DFT results

In5AlP6 (P-4m2) (at 6 GPa) was studied in GGA-PBEsol (remark: doubtful), where its mean clamped-ion dielectric constant equals 10.18 and its polarization-averaged long-wavelength refractive index equals 3.190.